Formula & System & Theory & Remark & Result \\
\hline
C_O in a-HfO2 between platinum electrodes with (111) surfaces & 1.2 Å from the terminating plane of the electrode at interface 1, local bonding 2 Hf + 1 Pt, density per area 9.9×10¹³ cm⁻² & r2SCAN & one site in one model; the defect moves or rebonds away from this site; includes another atom's leaving its site; includes a wider rearrangement of the stack; not checked against measurements & formation energy at the electrode's Fermi level (against graphite and O2 molecules) 2.79 eV \\
substitutional F on the O site in the TiN(001)/m-HfO2(010)/TiN(001) MIM stack, O-rich by 3.7 per nm² & 2.0 Å from the terminating plane of the electrode at interface 1, local bonding 2 Hf + 1 Ti, density per area 9.4×10¹³ cm⁻² & r2SCAN & one site in one model; not checked against measurements & formation energy at the electrode's Fermi level (against F2 molecules and O2 molecules) -0.25 eV \\
H interstitial in a stack of amorphous Ta2O5 between two TiN(001) electrodes with 5.2 more O per nm² & distance to the outermost electrode plane 2.4 Å, interface 1, sheet density 8.6×10¹³ cm⁻² & PBEsol & one site in one model; not checked against measurements & formation energy at the electrode's Fermi level (against H2 molecules) -0.56 eV \\
N on O's site in a stack of monoclinic HfO2(001) between TaN(001) electrodes & 2.1 Å from the terminating plane of the electrode at interface 1, local bonding 2 Hf + 1 Ta, density per area 7.5×10¹³ cm⁻² & LAK & one site in one model; includes a wider rearrangement of the stack; not checked against measurements & formation energy at the electrode's Fermi level (against N2 molecules and O2 molecules) 2.58 eV \\
C substituting for O in a stack of orthorhombic Hf0.5Zr0.5O2 sandwiched between TiN(111) electrodes & 1.4 Å from the terminating plane of the electrode at interface 1, local bonding 3 Ti + 1 Zr, density per area 6.3×10¹³ cm⁻² & PBEsol & one site in one model; the defect moves or rebonds away from this site; not checked against measurements & formation energy at the electrode's Fermi level (against graphite and O2 molecules) 3.66 eV \\
O on N's site in a stack of amorphous HfO2 and amorphous SiO2 between TiN(001) electrodes with 1.7 more O per nm² & in the electrode's outer plane at interface 1 (with the amorphous HfO2), at a site bonded to 5 Ti, 8.6×10¹³ per cm² & r2SCAN & one site in one model; not checked against measurements & formation energy at the electrode's Fermi level (against O2 molecules and N2 molecules) -2.34 eV \\
C vacancy in a stack of monoclinic HfO2(001) between Ti3AlC(001) electrodes & in the electrode, 2.0 Å from interface 1, coordinated by 6 Ti, 7.5×10¹³ cm⁻² & PBEsol & one site in one model; not checked against measurements & formation energy at the electrode's Fermi level (against graphite) 2.25 eV \\
vacant O site in a stack of non-crystalline Al2O3 between Ru(0001) contacts & interface #2, 5.5 Å from the electrode's outermost atomic layer, in amorphous Al2O3, CN = 3 (Al), 10.5×10¹³/cm² & HSE06 & one site in one model; includes a wider rearrangement of the stack; run without spin; not checked against measurements & formation energy at the electrode's Fermi level (against O2 molecules) 4.78 eV; scavenging energy to move this site's O into the electrode (negative if favourable) (between the electrode's inner atoms) 5.88 eV; energy to move this site's O to the nearer interface (negative if favourable) 1.79 eV \\
La_Zr in a stack of (010)-oriented m-ZrO2 between (001)-oriented TiN electrodes with an O excess of 5.5 nm⁻² & 2.8 Å off the electrode's outermost plane at interface 1, site: 7 O, 9.2×10¹³ per cm² & LAK & one site in one model; includes a wider rearrangement of the stack; not checked against measurements & formation energy at the electrode's Fermi level (against double hcp La and hcp Zr) 1.00 eV \\
interstitial O in a stack of amorphous SiO2 between Pt(111) electrodes & 3.9 Å inside the electrode from interface 1, 9.9×10¹³ per cm² & PBEsol & one site in one model; includes a wider rearrangement of the stack; not checked against measurements & formation energy at the electrode's Fermi level (against O2 molecules) 1.01 eV \\
Cl on O's site in a stack of amorphous Al2O3 between Mo(110) electrodes with 6.2 more O per nm² & 1.5 Å from the electrode's outer plane at interface 1, at a site bonded to 1 Al + 3 Mo, 8.9×10¹³ per cm² & LAK & one site in one model; includes a wider rearrangement of the stack; not checked against measurements & formation energy at the electrode's Fermi level (against Cl2 molecules and O2 molecules) 3.29 eV \\
O on N's site in a stack of amorphous Al2O3 between TiN(001) electrodes & in the electrode's outer plane at interface 1, at a site bonded to 1 Al + 5 Ti, 8.6×10¹³ per cm² & LAK & one site in one model; includes a wider rearrangement of the stack; not checked against measurements & formation energy at the electrode's Fermi level (against O2 molecules and N2 molecules) -1.82 eV \\
O interstitial in a stack of amorphous Al2O3 between two TaN(001) electrodes & distance to the outermost electrode plane 1.9 Å, interface 1, sheet density 8.0×10¹³ cm⁻² & LAK & one site in one model; not checked against measurements & formation energy at the electrode's Fermi level (against O2 molecules) -5.40 eV \\
Si in place of Hf in the a-HfO2 stack between W(110) electrodes, with an added 6.2 O/nm² & interface #1, 3.2 Å from the electrode's outermost atomic layer, in amorphous HfO2, CN = 7 (O), 8.8×10¹³/cm² & LAK & one site in one model; includes a wider rearrangement of the stack; not checked against measurements & formation energy at the electrode's Fermi level (against Si and hcp Hf) 3.26 eV \\
interstitial O in a stack of amorphous Al2O3 between W(110) electrodes with 6.2 more O per nm² & 1.3 Å from the electrode's outer plane at interface 2, 8.8×10¹³ per cm² & r2SCAN & one site in one model; not checked against measurements & formation energy at the electrode's Fermi level (against O2 molecules) -4.10 eV \\
interstitial O in a stack of orthorhombic Hf0.5Zr0.5O2 between W(001) electrodes with 6.0 more O per nm² & 7.1 Å from the electrode's outer plane at interface 1, in the orthorhombic Hf0.5Zr0.5O2, 7.5×10¹³ per cm² & HSE06 & one site in one model; the defect moves or rebonds away from this site; includes a wider rearrangement of the stack; a lone defect's would differ; only one void was searched; not checked against measurements & formation energy at the electrode's Fermi level (against O2 molecules) -3.91 eV \\
vacant O site in a stack of non-crystalline Al2O3 between Pt(111) contacts & 2.2 Å from the terminating plane of the electrode at interface 2, local bonding 2 Al + 1 Pt, density per area 9.9×10¹³ cm⁻² & HSE06 & one site in one model; run without spin; not checked against measurements & formation energy at the electrode's Fermi level (against O2 molecules) 3.33 eV; scavenging energy to move this site's O into the electrode (negative if favourable) (between the electrode's inner atoms) 4.18 eV; energy to move this site's O to the nearer interface (negative if favourable) 2.17 eV \\
H interstitial in a stack of amorphous SiO2 between two TiN(001) electrodes with 1.7 more O per nm² & distance to the outermost electrode plane 2.0 Å, interface 1, sheet density 8.6×10¹³ cm⁻² & HSE06 & one site in one model; not checked against measurements & formation energy at the electrode's Fermi level (against H2 molecules) -0.25 eV \\
Al in place of Si in the a-SiO2 stack between Ru(0001) electrodes, with an added 1.1 O/nm² & interface #1, 10.3 Å from the electrode's outermost atomic layer, in amorphous SiO2, CN = 4 (O), 10.5×10¹³/cm² & r2SCAN & one site in one model; a lone defect's would differ; not checked against measurements & formation energy at the electrode's Fermi level (against fcc Al and Si) 1.12 eV \\
substitutional N_O in the a-SiO2-based stack between Mo(110) electrodes, O excess 1.8 nm⁻² & interface #1, 4.7 Å from the electrode's outermost atomic layer, in amorphous SiO2, CN = 2 (Si), 8.9×10¹³/cm² & r2SCAN & one site in one model; includes a wider rearrangement of the stack; not checked against measurements & formation energy at the electrode's Fermi level (against N2 molecules and O2 molecules) 4.00 eV \\
oxygen vacancy in an Mo(110)/m-HfO2(010)/Mo(110) electrode stack & monoclinic HfO2 region, 8.7 Å away from the last atomic plane of the electrode at interface 1, bonded to 3×Hf, 9.4×10¹³ cm⁻² & LAK & one site in one model; not checked against measurements & formation energy at the electrode's Fermi level (against O2 molecules) 6.79 eV; scavenging energy to move this site's O into the electrode (negative if favourable) (between the electrode's inner atoms) 6.18 eV; energy to move this site's O to the nearer interface (negative if favourable) 2.15 eV \\
interstitial O in a stack of amorphous SiO2 between TaN(001) electrodes with 4.0 more O per nm² & 2.1 Å from the electrode's outer plane at interface 2, 8.0×10¹³ per cm² & LAK & one site in one model; not checked against measurements & formation energy at the electrode's Fermi level (against O2 molecules) -3.84 eV \\